{"formula": "AlSbFe2O6", "sg": "R3", "xc": "mBJ", "m_h* (harmonic average over directions) [m₀]": 1.349, "highest spin magnetic moment among all atomic sites [μB]": 3.995}
{"formula": "MgCdTi₂O₆", "sg": "R3", "xc": "DFT-PBE", "m_h* (harmonic average over directions) [m₀]": 1.520}
{"formula": "GaAl₂Sb₃", "sg": "Imm2", "case": "+0.75% [010] uniaxial strain", "xc": "DFT-PBEsol", "m_h* (harmonic average over directions) [m₀]": 0.129, "E_strained − E_unstrained [meV/atom]": 0.377, "uniaxial stress σ (positive in tension) [GPa]": 0.577}
{"formula": "KBiO₂", "sg": "R3̄m", "xc": "DFT (LDA)", "m_h* (harmonic average over directions) [m₀]": 2.224}
{"formula": "In₆Al₂P₇As", "sg": "P3m1", "case": "in the unit cell of Ga₆Al₂P₇As", "xc": "DFT (LDA)", "m_h* (harmonic average over directions) [m₀]": 0.318}
{"formula": "ordered TlCl₀.₅I₀.₅", "sg": "P4/mmm", "xc": "DFT-r2SCAN", "m_h* (harmonic average over directions) [m₀]": 0.346, "Voigt–Reuss–Hill shear modulus [GPa]": 6.29, "Young's modulus E in the Hill approximation [GPa]": 16.89, "elastic stiffness coefficient c11 [GPa]": 26.84, "elastic stiffness coefficient c12 [GPa]": 20.83}
{"formula": "ordered AuCl₀.₅Br₀.₅", "sg": "I4₁md", "xc": "DFT-PBE", "m_h* (harmonic average over directions) [m₀]": 0.670}
{"formula": "MgGe3O4", "sg": "Amm2", "xc": "revPBE", "m_h* (harmonic average over directions) [m₀]": 1.408}
{"formula": "RbKH4N2", "sg": "Pm", "xc": "DFT-r2SCAN", "remark": "doubtful", "m_h* (harmonic average over directions) [m₀]": 1.559}
{"formula": "NaAsSeTe", "sg": "R3m", "xc": "WC", "remark": "doubtful", "m_h* (harmonic average over directions) [m₀]": 0.493}
{"formula": "MgPbSe₂", "sg": "R3m", "xc": "DFT (LDA)", "remark": "doubtful", "m_h* (harmonic average over directions) [m₀]": 0.567}
{"formula": "Zn5SSe3Te", "sg": "Imm2", "case": "+3% biaxial strain in the (001) plane, other dimensions held", "xc": "DFT (LDA)", "remark": "doubtful", "m_h* (harmonic average over directions) [m₀]": 0.232}
{"formula": "InGaO₃", "sg": "R3̄", "case": "(0001) in-plane biaxial strain of +1.6%, no out-of-plane cell relaxation", "xc": "PBE+D3(BJ)", "m_h* (harmonic average over directions) [m₀]": 2.243}
{"formula": "HgZn₃S₂Se₂", "sg": "Amm2", "case": "(010) plane strained biaxially by -1%", "xc": "DFT-PBEsol", "m_h* (harmonic average over directions) [m₀]": 0.195, "E_strained − E_unstrained [meV/atom]": 1.896, "average of the two in-plane principal stresses (tension taken as positive) [GPa]": -1.166}
{"formula": "ordered Sc₀.₅In₀.₅N", "sg": "Cmmm", "xc": "DFT-PBEsol", "remark": "doubtful", "m_h* (harmonic average over directions) [m₀]": 0.667}
{"formula": "TlInSeTe", "sg": "Ima2", "case": "(010) plane strained biaxially by +2%", "xc": "DFT-PBE", "m_h* (harmonic average over directions) [m₀]": 0.357, "E_strained − E_unstrained [meV/atom]": 3.233, "average of the two in-plane principal stresses (tension taken as positive) [GPa]": 0.760}
{"formula": "LiPbBr₃", "sg": "Pm3̄m", "xc": "DFT-PBEsol", "m_h* (harmonic average over directions) [m₀]": 0.127, "Voigt–Reuss–Hill shear modulus [GPa]": 6.58, "Young's modulus E in the Hill approximation [GPa]": 17.94, "elastic stiffness coefficient c11 [GPa]": 53.59, "elastic stiffness coefficient c12 [GPa]": 5.76}
{"formula": "TiSiO4", "sg": "P2", "xc": "DFT (LDA)", "remark": "doubtful", "m_h* (harmonic average over directions) [m₀]": 2.109}
{"formula": "ordered In₀.₂₅Al₀.₇₅N", "sg": "P3m1", "xc": "revPBE+D3(BJ)", "m_h* (harmonic average over directions) [m₀]": 0.726}
{"formula": "Sc₂GaAlO₆", "sg": "P6̄m2", "case": "-2.25% [11̄00] uniaxial strain", "xc": "DFT-r2SCAN", "m_h* (harmonic average over directions) [m₀]": 1.229, "E_strained − E_unstrained [meV/atom]": 3.952, "uniaxial stress σ (positive in tension) [GPa]": -5.228}
{"formula": "Ba2ZrTiO6", "sg": "P4/mmm", "case": "+1.5% uniaxial strain along [001]", "xc": "DFT-PBEsol", "remark": "doubtful", "m_h* (harmonic average over directions) [m₀]": 1.118}
{"formula": "TlAg₃Se₂", "sg": "C2/m", "case": "(001) plane strained biaxially by -1.6%", "xc": "DFT-r2SCAN", "remark": "doubtful", "m_h* (harmonic average over directions) [m₀]": 0.348}
{"formula": "K₃Cd₂Cl₇", "sg": "I4/mmm", "xc": "DFT-r2SCAN", "remark": "doubtful", "m_h* (harmonic average over directions) [m₀]": 4.746}
{"formula": "15R-SiC", "sg": "R3m", "case": "+1% biaxial strain in the (0001) plane", "xc": "GFN1-xTB (tight binding)", "m_h* (harmonic average over directions) [m₀]": 0.878, "E_strained − E_unstrained [meV/atom]": 3.407, "average of the two in-plane principal stresses (tension taken as positive) [GPa]": 4.754, "observed": "unstrained SiC (phase not stated): hole mass = 1 m_e (mean value)"}